DFT results

Compound & Space group & Method & E$_{form}$ [eV/atom] \\
\hline
Zr4STe7 & P3m1 & rVV10 & -0.82 \\